Calculated properties

With r²SCAN+U, we obtain for Ba$_2$ScWO$_6$ [C2/m, monoclinic] a ΔH$_f$ of -3.11 eV atom⁻¹.
Calculations on La$_2$AuGa$_3$Al$_4$ [P-4m2, tetragonal] with r2SCAN meta-GGA yield a ΔH$_f$ of -0.62 eV atom⁻¹.